RhPdAgIn in F-43m; r²SCAN; E_form -0.3 eV/atom
ScPdZn4 in F-43m; r²SCAN; computed E_gap 0.0 eV
VNiPt2 in P4/mmm; r²SCAN; DOS(EF) (with SOC) 0.83 per eV per atom; cohesive energy Ec including the spin-orbit interaction 5.32 eV/atom
CaPdAs in P6_3/mmc; r²SCAN; position of the reflectivity dip 670 nm; reflectance at the dip 31 %
CsGaF4 in P4/mmm; r²SCAN; cesium 5p occupation number per atom 5.9; centre of gravity of the occupied Cs 5p states with respect to the top of the valence band -4.22 eV; gallium 4s occupation number per atom 0.4; centre of gravity of the occupied Ga 4s states with respect to the top of the valence band -5.10 eV; gallium 4p occupation number per atom 0.6; centre of gravity of the occupied Ga 4p states with respect to the top of the valence band -3.09 eV
RbNa2AsS4 in I-42m; r2SCAN+SOC; valence-band spin-splitting energy 2 meV; linear-in-k valence-band spin-splitting parameter 0.06 eV Å; conduction band spin-splitting energy 0.00 meV
Pa3Cu2Si4 in C2/m; r²SCAN; Pa 6d PDOS at EF (states/eV/Pa atom) 0.42; Pa 5f PDOS at EF (states/eV/Pa atom) 1.74; Cu 3d PDOS at EF (states/eV/Cu atom) 0.092; Si 3p PDOS at EF (states/eV/Si atom) 0.10
YRhP in I41md; r²SCAN; ħω_p (intraband, unscreened) 3.73 eV; lowest of the three principal unscreened plasma energies 2.94 eV; lowest plasmon energy 16.85 eV; plasmonic quality factor −ε1/ε2 at 633 nm 0.03; solar absorptance of an opaque sample 46 %; luminous transmittance of a 10 nm thick film 28 %
Tl2CuCrBr6 in Fm-3m; r2SCAN+U+rVV10; energy separation to the next valence band of the same spin 0.00 eV
Au5Zn4In in P4/mmm; r²SCAN; ħω_p (intraband, unscreened) 8.10 eV; lowest of the three principal unscreened plasma energies 7.57 eV; lowest plasmon energy 11.26 eV; plasmonic quality factor −ε1/ε2 at 633 nm 1.0; solar absorptance of an opaque sample 18 %; luminous transmittance of a 10 nm thick film 18 %
HfNb4Sb4 in I4/m; r²SCAN; ρλ along the worst axis 39.9 ×10⁻¹⁶ Ω m²
HoCo2Ge2 in I4/mmm; r²SCAN; interband contribution to ε2 at 3 eV 11; interband contribution to ε2 at 5 eV 8.9
Pb2MnReO6 in I4mm; r2SCAN+U shifted to the HSE06 gap; n(0) 2.50; ε∞ 6.26; refractive index n (λ = 589 nm) 2.51; birefringence Δn at long wavelengths 0.055; birefringence value (Δn) at λ = 589 nm 0.167; photon energy at which the direct absorption coefficient reaches 1 μm⁻¹ 1.97 eV
Hf2ZrIrAu2Al3 in Amm2; r²SCAN; interband contribution to ε2 at 3 eV 15; interband contribution to ε2 at 5 eV 10
Rb2PbNiF6 in Fm-3m; r2SCAN+U; energy above hull (E_hull) 25 meV/atom; density ρ 5.33 g/cm^3; formation energy per atom including spin-orbit coupling -2.628 eV/atom
Sr2Eu(PO4)2 in R-3m; r²SCAN; total magnetic moment per atom 0.5 μB/atom
BaNiGe2 in R-3m; r²SCAN; bulk modulus B 72 GPa
CsUVCl6 in P312; r2SCAN+U+rVV10; electron effective mass m* 12.00 m0
PtP2O7 (platinum(IV) pyrophosphate) in P-1; r²SCAN; electron effective mass m* 0.93 m0
InCmBr6 in C2; r2SCAN+rVV10; Cm spin moment magnitude (with SOC) 6.58 μ_B; spin contribution to the total magnetic moment with SOC 6.84 μB per formula unit
AlZrSbO6 in P42nm; HSE; computed minimum direct band gap 4.41 eV; computed band gap in the presence of spin-orbit coupling 4.41 eV; computed min. direct gap (incl. SOC) 4.41 eV
Eu3Ni4Ga4 in I-43m; r²SCAN; E_form -0.5 eV/atom
CsCmPo2 in R-3m; r2SCAN+rVV10; mean atoms-in-molecules (AIM) basin volume for Cs 41.3 Å³; ⟨V_Bader⟩(Cm) 23.7 Å³; mean atoms-in-molecules (AIM) basin volume for Po 53.1 Å³
Ba3InP3 in Pnma; r2SCAN+rVV10; Pugh ratio (K/G) 1.73; longitudinal sound velocity 3.75 km/s; transverse sound velocity 2.14 km/s; average sound velocity 2.38 km/s; Debye temperature (ΘD) 225 K; lower limit of lattice thermal conductivity 0.45 W/mK